Calculated properties

| Compound | System | Theory | Remark | Energy relative to F on the surface [eV] |
|---|---|---|---|---|
| subsurface F interstitial in Rh(100) | most favorable subsurface site in the 2.15–4.3 Å depth range for the most weakly adsorbed atom at a coverage of 10.4 F atoms per nm² (6 per supercell), the rest left on the surface | RPBE on rescaled rev-vdW-DF2 geometries | the same calculation in rev-vdW-DF2 missed its lab check on pure metals | 4.53 |
| F absorbed interstitially just under the Si-terminated TaSi₂(101̄2) surface | weakest-bound of 5 F_ads per cell (4.9 nm⁻²) taken to its lowest-energy F_sub site ≤ 2.15 Å deep, the rest remaining F_ads | BEEF-vdW on rescaled rev-vdW-DF2 geometries | the same calculation in rev-vdW-DF2 missed its lab check on pure metals; a host atom moved far off its site | 3.57 |